DFT (PBE) run on Fe₂Co₆PdPtNi₆ (I4mm) finished: net spin moment = 1.3 μB/atom
DFT (PBE) run on CoFe (Cmmm), (100) slab, slab thickness = 8.3 Å finished: net spin moment = 2.2 μB/atom
PBE+D3(BJ) run on Ge₂RhVTe₆ (R3), free-standing 2D crystal, 2 ML finished: net spin moment = 0.2 μB/atom
r2SCAN meta-GGA run on Cu3Au-type PtNi₃ finished: net spin moment = 0.7 μB/atom; vs experiment: saturation moment per atom 0.38 μB (Cu3Au type (L1_2), ordered, annealed, ordered; extrapolated to 0 K)
RPBE run on NiCu₂, thin (111)-oriented layer, about 13 Å thick, with vanadium in place of the outermost copper finished: net spin moment = 0.4 μB/atom
DFT (PBE) run on Heusler Co₂MnGa, (110) slab, slab thickness = 8.1 Å finished: net spin moment = 1.2 μB/atom
DFT (PBEsol) run on VSnSe₄ (C2/m), free-standing 2D crystal, 1-layer-thick film finished: net spin moment = 0.2 μB/atom
DFT (PBEsol) run on RuCo₂ (P3̄m1), (0001) slab, slab thickness = 6.1 Å (remark: not the ground state; doubtful) finished: net spin moment = 0.8 μB/atom
DFT (PBE) run on RhCo, thin (001)-oriented layer, film thickness ca. 8 Å, Miller–Bravais indices {10-11} in the underlying hexagonal lattice finished: net spin moment = 1.3 μB/atom
DFT (PBEsol) run on NdAlO₃ (R3̄c) finished: net spin moment = 0.6 μB/atom
rev-vdW-DF2 run on VCrCl6 (R3) finished: net spin moment = 0.6 μB/atom
DFT (PBE) run on W, thin (111)-oriented layer, about 7 Å thick, with iron in place of the outermost tungsten finished: net spin moment = 0.6 μB/atom
DFT (PBE) run on Au, thin (111)-oriented layer, about 12 Å thick, with nickel in place of the outermost gold finished: net spin moment = 0.3 μB/atom
DFT (PBE) run on CoPdNi₂ (C2/m), (010) slab, slab thickness = 5.2 Å finished: net spin moment = 0.9 μB/atom
DFT (PBEsol) run on MnCoSn2 (Fm-3m), (110) surface, 4.4 Å film (remark: not the ground state) finished: net spin moment = 1.1 μB/atom
r2SCAN meta-GGA run on TiCrN₂ (P4/mmm) finished: net spin moment = 0.6 μB/atom
DFT (PBEsol) run on Fe4Co (R-3m) finished: net spin moment = 2.4 μB/atom
DFT (PBE) run on Cd3Mn2ZnO6 (Cm) finished: net spin moment = 0.8 μB/atom
DFT-LDA run on Ti₂AgZn (P4/mmm), (110) slab, slab thickness = 6.0 Å finished: net spin moment = 0.0 μB/atom
DFT (PBEsol) run on SrEuSi₂Ge₂ (Imm2) finished: net spin moment = 1.1 μB/atom
DFT (PBE) run on Co3NiCu2 (C2/m), (100) surface, 8.3 Å film finished: net spin moment = 1.0 μB/atom
DFT (PBE) run on Fe, thin (001)-oriented layer, ~9 Å thick finished: net spin moment = 2.6 μB/atom
DFT (PBE) run on L12 Ni3Fe (Pm-3m), (111) surface, 6.0 Å film finished: net spin moment = 1.2 μB/atom
DFT-LDA run on MnP, thin (100)-oriented layer, about 8 Å thick, with tellurium in place of the outermost phosphorus finished: net spin moment = 1.2 μB/atom